crystal, case, functional, surface energy [J/m2]
(110) orthorhombic FeSi₂ surface, "top layer Si, then Si and Si", r²SCAN, 1.91